- Au3AgCa8 in P422: DFT (PBEsol) formation enthalpy -0.48 eV atom⁻¹